Calculated properties

According to AMSET without the carriers' screening of phonons (r²SCAN's bands fitted to HSE06's, with spin-orbit coupling), tetragonal Ga4SnSb2Te in I-4 (temperature: 600, bands: hse06, carriers: electrons, doping: 19) has a relative contribution of polar optical phonons to electron scattering in the pure crystal at 600 K of 75 %, an electron POP scattering rate at 600 K (undoped crystal) of 11.4 per ps, a σ (AMSET, n_e = 10¹⁹ cm⁻³, T = 600 K) of 672 S/cm and an n-type Seebeck coefficient S (10¹⁹ cm⁻³, 600 K, AMSET) of -246 μV/K.

According to AMSET without the carriers' screening of phonons (r²SCAN's bands fitted to HSE06's, with spin-orbit coupling), wurtzite-derived Mg2PN3 has a relative contribution of polar optical phonons to electron scattering in the pure crystal at 600 K of 80 %, an AMSET n-type PF_best/PF_worst at 600 K and the optimal doping for the best axis of 2.2, an AMSET power factor at 600 K and optimal electron doping along the most favourable axis of 10.6 μW/(cm K²), a σ (AMSET, n_e = 10¹⁹ cm⁻³, T = 600 K) of 35 S/cm and an electron mobility at n = 10¹⁹ cm⁻³ and 600 K (AMSET) of 22 cm²/(V s).

According to AMSET without the carriers' screening of phonons (r²SCAN's bands fitted to HSE06's, with spin-orbit coupling), rhombohedral Bi2SnS4 in R-3m has a relative contribution of polar optical phonons to electron scattering in the pure crystal at 600 K of 96 %, an AMSET n-type PF_best/PF_worst at 600 K and the optimal doping for the best axis of 16.0, an AMSET power factor at 600 K and optimal electron doping along the most favourable axis of 4.1 μW/(cm K²), a σ (AMSET, n_e = 10¹⁹ cm⁻³, T = 600 K) of 56 S/cm and an electron mobility at n = 10¹⁹ cm⁻³ and 600 K (AMSET) of 35 cm²/(V s).

According to AMSET without the carriers' screening of phonons (r²SCAN's bands fitted to HSE06's, with spin-orbit coupling), Na2WO4 in Fd-3m has a relative contribution of polar optical phonons to electron scattering in the pure crystal at 600 K of 79 %, an AMSET n-type PF_best/PF_worst at 600 K and the optimal doping for the best axis of 1.0, an AMSET power factor at 600 K and optimal electron doping along the most favourable axis of 1.3 μW/(cm K²), a σ (AMSET, n_e = 10¹⁹ cm⁻³, T = 600 K) of 0.00 S/cm and an electron mobility at n = 10¹⁹ cm⁻³ and 600 K (AMSET) of 0.0 cm²/(V s).

At the AMSET without the carriers' screening of phonons (r²SCAN's bands fitted to HSE06's, with spin-orbit coupling) level, rhombohedral NaLuTe2 in R-3m shows a relative contribution of polar optical phonons to electron scattering in the pure crystal at 600 K of 98 %, an AMSET n-type PF_best/PF_worst at 600 K and the optimal doping for the best axis of 3.2, an AMSET power factor at 600 K and optimal electron doping along the most favourable axis of 16.6 μW/(cm K²), a σ (AMSET, n_e = 10¹⁹ cm⁻³, T = 600 K) of 23 S/cm and an electron mobility at n = 10¹⁹ cm⁻³ and 600 K (AMSET) of 14 cm²/(V s).

According to AMSET without the carriers' screening of phonons (r²SCAN's bands fitted to HSE06's, with spin-orbit coupling), monoclinic Cu2HgSiTeS3 in Cm has a relative contribution of polar optical phonons to electron scattering in the pure crystal at 600 K of 93 %, an AMSET n-type PF_best/PF_worst at 600 K and the optimal doping for the best axis of 2.9, an AMSET power factor at 600 K and optimal electron doping along the most favourable axis of 10.6 μW/(cm K²), a σ (AMSET, n_e = 10¹⁹ cm⁻³, T = 600 K) of 92 S/cm and an electron mobility at n = 10¹⁹ cm⁻³ and 600 K (AMSET) of 57 cm²/(V s).

According to AMSET without the carriers' screening of phonons (r²SCAN's bands fitted to HSE06's, with spin-orbit coupling), tetragonal Ag2GaAlSe4 in I-4 has a relative contribution of polar optical phonons to electron scattering in the pure crystal at 600 K of 94 %, an AMSET n-type PF_best/PF_worst at 600 K and the optimal doping for the best axis of 1.0, an AMSET power factor at 600 K and optimal electron doping along the most favourable axis of 4.8 μW/(cm K²), a σ (AMSET, n_e = 10¹⁹ cm⁻³, T = 600 K) of 174 S/cm and an electron mobility at n = 10¹⁹ cm⁻³ and 600 K (AMSET) of 109 cm²/(V s).

At the AMSET without the carriers' screening of phonons (r²SCAN's bands fitted to HSE06's, with spin-orbit coupling) level, tetragonal ZnIn2SnP4 in I-42m shows a relative contribution of polar optical phonons to electron scattering in the pure crystal at 600 K of 94 %, an AMSET n-type PF_best/PF_worst at 600 K and the optimal doping for the best axis of 1.2, an AMSET power factor at 600 K and optimal electron doping along the most favourable axis of 9.8 μW/(cm K²), a σ (AMSET, n_e = 10¹⁹ cm⁻³, T = 600 K) of 515 S/cm and an electron mobility at n = 10¹⁹ cm⁻³ and 600 K (AMSET) of 322 cm²/(V s).

At the AMSET without the carriers' screening of phonons (r²SCAN's bands fitted to HSE06's, with spin-orbit coupling) level, MgBeSi2P4 in I-4 shows a relative contribution of polar optical phonons to electron scattering in the pure crystal at 600 K of 88 %, an AMSET n-type PF_best/PF_worst at 600 K and the optimal doping for the best axis of 1.2, an AMSET power factor at 600 K and optimal electron doping along the most favourable axis of 28.5 μW/(cm K²), a σ (AMSET, n_e = 10¹⁹ cm⁻³, T = 600 K) of 125 S/cm and an electron mobility at n = 10¹⁹ cm⁻³ and 600 K (AMSET) of 78 cm²/(V s).

According to AMSET without the carriers' screening of phonons (r²SCAN's bands fitted to HSE06's, with spin-orbit coupling), monoclinic Ag2TeS3 in Cc has a relative contribution of polar optical phonons to electron scattering in the pure crystal at 600 K of 85 %, an AMSET n-type PF_best/PF_worst at 600 K and the optimal doping for the best axis of 2.1, an AMSET power factor at 600 K and optimal electron doping along the most favourable axis of 12.0 μW/(cm K²), a σ (AMSET, n_e = 10¹⁹ cm⁻³, T = 600 K) of 15 S/cm and an electron mobility at n = 10¹⁹ cm⁻³ and 600 K (AMSET) of 9 cm²/(V s).

At the AMSET without the carriers' screening of phonons (r²SCAN's bands fitted to HSE06's, with spin-orbit coupling) level, β-GaSe in P63/mmc shows a relative contribution of polar optical phonons to electron scattering in the pure crystal at 600 K of 92 %, an AMSET n-type PF_best/PF_worst at 600 K and the optimal doping for the best axis of 2.4, an AMSET power factor at 600 K and optimal electron doping along the most favourable axis of 41.1 μW/(cm K²), a σ (AMSET, n_e = 10¹⁹ cm⁻³, T = 600 K) of 121 S/cm and an electron mobility at n = 10¹⁹ cm⁻³ and 600 K (AMSET) of 75 cm²/(V s).

According to AMSET without the carriers' screening of phonons (r²SCAN's bands fitted to HSE06's, with spin-orbit coupling), orthorhombic Mg2HgS3 in Fdd2 has a relative contribution of polar optical phonons to electron scattering in the pure crystal at 600 K of 96 %, an AMSET n-type PF_best/PF_worst at 600 K and the optimal doping for the best axis of 1.2, an AMSET power factor at 600 K and optimal electron doping along the most favourable axis of 2.7 μW/(cm K²), a σ (AMSET, n_e = 10¹⁹ cm⁻³, T = 600 K) of 41 S/cm and an electron mobility at n = 10¹⁹ cm⁻³ and 600 K (AMSET) of 25 cm²/(V s).

At the DFT-r2SCAN level, chalcopyrite CuGaTe2 (temperature: 600, carriers: electrons, doping: 19) shows a relative contribution of polar optical phonons to electron scattering in the pure crystal at 600 K of 83 %, an electron POP scattering rate at 600 K (undoped crystal) of 19.0 per ps, a σ (AMSET, n_e = 10¹⁹ cm⁻³, T = 600 K) of 333 S/cm, a deformation potential constant E_1 for electrons of 7.0 eV, an electronic contribution to the dielectric constant as entered in AMSET of 11.7 and an ε_s (AMSET input) of 13.5.

According to AMSET without the carriers' screening of phonons (r²SCAN's bands fitted to HSE06's, with spin-orbit coupling), tetragonal MgCdS2 in P-4m2 has a relative contribution of polar optical phonons to electron scattering in the pure crystal at 600 K of 95 %, an AMSET n-type PF_best/PF_worst at 600 K and the optimal doping for the best axis of 1.0, an AMSET power factor at 600 K and optimal electron doping along the most favourable axis of 3.0 μW/(cm K²), a σ (AMSET, n_e = 10¹⁹ cm⁻³, T = 600 K) of 60 S/cm and an electron mobility at n = 10¹⁹ cm⁻³ and 600 K (AMSET) of 37 cm²/(V s).

At the AMSET without the carriers' screening of phonons (r²SCAN's bands fitted to HSE06's, with spin-orbit coupling) level, MgZnTe2 in P-4m2 shows a relative contribution of polar optical phonons to electron scattering in the pure crystal at 600 K of 97 %, an AMSET n-type PF_best/PF_worst at 600 K and the optimal doping for the best axis of 1.2, an AMSET power factor at 600 K and optimal electron doping along the most favourable axis of 7.0 μW/(cm K²), a σ (AMSET, n_e = 10¹⁹ cm⁻³, T = 600 K) of 138 S/cm and an electron mobility at n = 10¹⁹ cm⁻³ and 600 K (AMSET) of 86 cm²/(V s).

According to AMSET without the carriers' screening of phonons (r²SCAN's bands fitted to HSE06's, with spin-orbit coupling), orthorhombic La2PdSe3 in Pnma has a relative contribution of polar optical phonons to electron scattering in the pure crystal at 600 K of 97 %, an AMSET n-type PF_best/PF_worst at 600 K and the optimal doping for the best axis of 9.1, an AMSET power factor at 600 K and optimal electron doping along the most favourable axis of 10.9 μW/(cm K²), a σ (AMSET, n_e = 10¹⁹ cm⁻³, T = 600 K) of 12 S/cm and an electron mobility at n = 10¹⁹ cm⁻³ and 600 K (AMSET) of 7 cm²/(V s).

At the AMSET without the carriers' screening of phonons (r²SCAN's bands fitted to HSE06's, with spin-orbit coupling) level, Cu2CdSiSeS3 in Cm shows a relative contribution of polar optical phonons to electron scattering in the pure crystal at 600 K of 94 %, an AMSET n-type PF_best/PF_worst at 600 K and the optimal doping for the best axis of 1.3, an AMSET power factor at 600 K and optimal electron doping along the most favourable axis of 5.7 μW/(cm K²), a σ (AMSET, n_e = 10¹⁹ cm⁻³, T = 600 K) of 115 S/cm and an electron mobility at n = 10¹⁹ cm⁻³ and 600 K (AMSET) of 72 cm²/(V s).

At the AMSET without the carriers' screening of phonons (r²SCAN's bands fitted to HSE06's, with spin-orbit coupling) level, trigonal ZnHfN2 in P3m1 shows a relative contribution of polar optical phonons to electron scattering in the pure crystal at 600 K of 90 %, an AMSET n-type PF_best/PF_worst at 600 K and the optimal doping for the best axis of 6.7, an AMSET power factor at 600 K and optimal electron doping along the most favourable axis of 35.4 μW/(cm K²), a σ (AMSET, n_e = 10¹⁹ cm⁻³, T = 600 K) of 13 S/cm and an electron mobility at n = 10¹⁹ cm⁻³ and 600 K (AMSET) of 8 cm²/(V s).

According to AMSET without the carriers' screening of phonons (r²SCAN's bands fitted to HSE06's, with spin-orbit coupling), 2H-SnS2 has a relative contribution of polar optical phonons to electron scattering in the pure crystal at 600 K of 91 %, an AMSET n-type PF_best/PF_worst at 600 K and the optimal doping for the best axis of 4.3, an AMSET power factor at 600 K and optimal electron doping along the most favourable axis of 23.8 μW/(cm K²), a σ (AMSET, n_e = 10¹⁹ cm⁻³, T = 600 K) of 33 S/cm and an electron mobility at n = 10¹⁹ cm⁻³ and 600 K (AMSET) of 20 cm²/(V s).

At the AMSET without the carriers' screening of phonons (r²SCAN's bands fitted to HSE06's, with spin-orbit coupling) level, β-Zr2N2S shows a relative contribution of polar optical phonons to electron scattering in the pure crystal at 600 K of 99 %, an AMSET n-type PF_best/PF_worst at 600 K and the optimal doping for the best axis of 3.6, an AMSET power factor at 600 K and optimal electron doping along the most favourable axis of 12.5 μW/(cm K²), a σ (AMSET, n_e = 10¹⁹ cm⁻³, T = 600 K) of 64 S/cm and an electron mobility at n = 10¹⁹ cm⁻³ and 600 K (AMSET) of 40 cm²/(V s).

At the AMSET without the carriers' screening of phonons (r²SCAN's bands fitted to HSE06's, with spin-orbit coupling) level, hexagonal GaTe in P63/mmc shows a relative contribution of polar optical phonons to electron scattering in the pure crystal at 600 K of 90 %, an AMSET n-type PF_best/PF_worst at 600 K and the optimal doping for the best axis of 1.0, an AMSET power factor at 600 K and optimal electron doping along the most favourable axis of 29.3 μW/(cm K²), a σ (AMSET, n_e = 10¹⁹ cm⁻³, T = 600 K) of 179 S/cm and an electron mobility at n = 10¹⁹ cm⁻³ and 600 K (AMSET) of 111 cm²/(V s).

According to AMSET without the carriers' screening of phonons (r²SCAN's bands fitted to HSE06's, with spin-orbit coupling), NaSb3O4Cl2 in Amm2 has a relative contribution of polar optical phonons to electron scattering in the pure crystal at 600 K of 95 %, an AMSET n-type PF_best/PF_worst at 600 K and the optimal doping for the best axis of 357.8, an AMSET power factor at 600 K and optimal electron doping along the most favourable axis of 4.6 μW/(cm K²), a σ (AMSET, n_e = 10¹⁹ cm⁻³, T = 600 K) of 9 S/cm and an electron mobility at n = 10¹⁹ cm⁻³ and 600 K (AMSET) of 5 cm²/(V s).

According to AMSET without the carriers' screening of phonons (r²SCAN's bands fitted to HSE06's, with spin-orbit coupling), orthorhombic LiGaS2 in Pna2_1 has a relative contribution of polar optical phonons to electron scattering in the pure crystal at 600 K of 95 %, an AMSET n-type PF_best/PF_worst at 600 K and the optimal doping for the best axis of 3.9, an AMSET power factor at 600 K and optimal electron doping along the most favourable axis of 8.0 μW/(cm K²), a σ (AMSET, n_e = 10¹⁹ cm⁻³, T = 600 K) of 28 S/cm and an electron mobility at n = 10¹⁹ cm⁻³ and 600 K (AMSET) of 18 cm²/(V s).

According to AMSET without the carriers' screening of phonons (r²SCAN's bands fitted to HSE06's, with spin-orbit coupling), tetragonal Cu2GaBS4 in I-4 has a relative contribution of polar optical phonons to electron scattering in the pure crystal at 600 K of 93 %, an AMSET n-type PF_best/PF_worst at 600 K and the optimal doping for the best axis of 1.2, an AMSET power factor at 600 K and optimal electron doping along the most favourable axis of 26.6 μW/(cm K²), a σ (AMSET, n_e = 10¹⁹ cm⁻³, T = 600 K) of 62 S/cm and an electron mobility at n = 10¹⁹ cm⁻³ and 600 K (AMSET) of 39 cm²/(V s).

According to AMSET without the carriers' screening of phonons (r²SCAN's bands fitted to HSE06's, with spin-orbit coupling), monoclinic AgZnGaSe3 in Cm has a relative contribution of polar optical phonons to electron scattering in the pure crystal at 600 K of 95 %, an AMSET n-type PF_best/PF_worst at 600 K and the optimal doping for the best axis of 1.4, an AMSET power factor at 600 K and optimal electron doping along the most favourable axis of 6.2 μW/(cm K²), a σ (AMSET, n_e = 10¹⁹ cm⁻³, T = 600 K) of 232 S/cm and an electron mobility at n = 10¹⁹ cm⁻³ and 600 K (AMSET) of 145 cm²/(V s).

At the AMSET without the carriers' screening of phonons (r²SCAN's bands fitted to HSE06's, with spin-orbit coupling) level, β-NaGaO2 shows a relative contribution of polar optical phonons to electron scattering in the pure crystal at 600 K of 87 %, an AMSET n-type PF_best/PF_worst at 600 K and the optimal doping for the best axis of 1.0, an AMSET power factor at 600 K and optimal electron doping along the most favourable axis of 1.7 μW/(cm K²), a σ (AMSET, n_e = 10¹⁹ cm⁻³, T = 600 K) of 22 S/cm and an electron mobility at n = 10¹⁹ cm⁻³ and 600 K (AMSET) of 14 cm²/(V s).

At the AMSET without the carriers' screening of phonons (r²SCAN's bands fitted to HSE06's, with spin-orbit coupling) level, orthorhombic Cu2CdSiSe4 in Pmn2_1 shows a relative contribution of polar optical phonons to electron scattering in the pure crystal at 600 K of 94 %, an AMSET n-type PF_best/PF_worst at 600 K and the optimal doping for the best axis of 1.3, an AMSET power factor at 600 K and optimal electron doping along the most favourable axis of 6.9 μW/(cm K²), a σ (AMSET, n_e = 10¹⁹ cm⁻³, T = 600 K) of 225 S/cm and an electron mobility at n = 10¹⁹ cm⁻³ and 600 K (AMSET) of 141 cm²/(V s).

At the AMSET without the carriers' screening of phonons (r²SCAN's bands fitted to HSE06's, with spin-orbit coupling) level, tetragonal BeCdSi2P4 in I-4 shows a relative contribution of polar optical phonons to electron scattering in the pure crystal at 600 K of 89 %, an AMSET n-type PF_best/PF_worst at 600 K and the optimal doping for the best axis of 1.1, an AMSET power factor at 600 K and optimal electron doping along the most favourable axis of 45.0 μW/(cm K²), a σ (AMSET, n_e = 10¹⁹ cm⁻³, T = 600 K) of 109 S/cm and an electron mobility at n = 10¹⁹ cm⁻³ and 600 K (AMSET) of 68 cm²/(V s).

According to AMSET without the carriers' screening of phonons (r²SCAN's bands fitted to HSE06's, with spin-orbit coupling), tetragonal BeZnSi2As4 in I-4 has a relative contribution of polar optical phonons to electron scattering in the pure crystal at 600 K of 89 %, an AMSET n-type PF_best/PF_worst at 600 K and the optimal doping for the best axis of 1.0, an AMSET power factor at 600 K and optimal electron doping along the most favourable axis of 61.1 μW/(cm K²), a σ (AMSET, n_e = 10¹⁹ cm⁻³, T = 600 K) of 191 S/cm and an electron mobility at n = 10¹⁹ cm⁻³ and 600 K (AMSET) of 119 cm²/(V s).

At the AMSET without the carriers' screening of phonons (r²SCAN's bands fitted to HSE06's, with spin-orbit coupling) level, monoclinic AgMgInSe3 in Cm shows a relative contribution of polar optical phonons to electron scattering in the pure crystal at 600 K of 95 %, an AMSET n-type PF_best/PF_worst at 600 K and the optimal doping for the best axis of 1.4, an AMSET power factor at 600 K and optimal electron doping along the most favourable axis of 5.0 μW/(cm K²), a σ (AMSET, n_e = 10¹⁹ cm⁻³, T = 600 K) of 146 S/cm and an electron mobility at n = 10¹⁹ cm⁻³ and 600 K (AMSET) of 91 cm²/(V s).

At the AMSET without the carriers' screening of phonons (r²SCAN's bands fitted to HSE06's, with spin-orbit coupling) level, wurtzite MgSe shows a relative contribution of polar optical phonons to electron scattering in the pure crystal at 600 K of 94 %, an AMSET n-type PF_best/PF_worst at 600 K and the optimal doping for the best axis of 1.1, an AMSET power factor at 600 K and optimal electron doping along the most favourable axis of 3.1 μW/(cm K²), a σ (AMSET, n_e = 10¹⁹ cm⁻³, T = 600 K) of 72 S/cm and an electron mobility at n = 10¹⁹ cm⁻³ and 600 K (AMSET) of 45 cm²/(V s).

At the AMSET without the carriers' screening of phonons (r²SCAN's bands fitted to HSE06's, with spin-orbit coupling) level, α-GeS shows a relative contribution of polar optical phonons to electron scattering in the pure crystal at 600 K of 79 %, an AMSET n-type PF_best/PF_worst at 600 K and the optimal doping for the best axis of 2.2, an AMSET power factor at 600 K and optimal electron doping along the most favourable axis of 43.4 μW/(cm K²), a σ (AMSET, n_e = 10¹⁹ cm⁻³, T = 600 K) of 46 S/cm and an electron mobility at n = 10¹⁹ cm⁻³ and 600 K (AMSET) of 29 cm²/(V s).